{"formula": "MgMn3Se3Te", "sg": "P3m1, No. 156", "xc": "MACE-MPA-0 (machine-learned potential)", "remark": "not the ground state", "min. optical phonon freq. at Γ (imag. as negative) [cm^-1]": 31.45}
{"formula": "α-aluminium fluoride", "xc": "DFT (PBEsol)", "elastic stiffness c44 [GPa]": 74.06, "Poisson's ratio (Voigt–Reuss–Hill average)": -0.012, "longitudinal acoustic velocity (polycrystalline average) [km/s]": 6.255, "polycrystalline shear wave velocity [km/s]": 4.448, "Debye temperature from elastic wave velocities [K]": 644.2}
{"formula": "AuF6Fe", "sg": "R-3, No. 148", "xc": "HSE06 hybrid DFT", "volume [Å³/atom]": 14.6}
{"formula": "Au2Sn2Sr", "sg": "P21/m, No. 11", "xc": "r2SCAN meta-GGA", "min. optical phonon freq. at Γ (imag. as negative) [cm^-1]": 25.81}
{"formula": "Al4NiPdRu4", "sg": "Amm2, No. 38", "case": "-1% strain applied along the [001] axis", "xc": "DFT-LDA", "density of states within about 0.2 eV of the Fermi energy [states/eV per atom]": 1.085}
{"formula": "TiMoAlN", "sg": "P-6m2", "xc": "HSE06 hybrid DFT", "E_form [eV atom⁻¹]": -0.75}
{"formula": "KAs", "sg": "Cmcm", "xc": "DFT-LDA", "remark": "doubtful", "average v_F [10⁵ m/s]": 5.031}
{"formula": "TiBiS2", "sg": "P-6m2", "case": "+1.8% shear strain between [11-20] and [0001]", "xc": "r2SCAN meta-GGA", "remark": "doubtful", "average v_F [10⁵ m/s]": 7.145}